First-principles data

silicon (110), monolayer hydrogen-terminated (one H per top Si atom), after 4.8 H per nm² are replaced by bromine, removal of one surface atom as SiBr2(g), 1.25 nm² supercell by r2SCAN+rVV10 (remark: not checked against measurements; an upper bound) -> E_rem, lowest value among the sites found, any ligands sourced from the surface 5.19 eV